Calculated properties

MACE-MPA-0+D3(BJ) (machine-learned potential) gives BaAl2GeO6 (#148) (remark: without LO-TO splitting) a highest zone-center phonon frequency of 625 cm-1.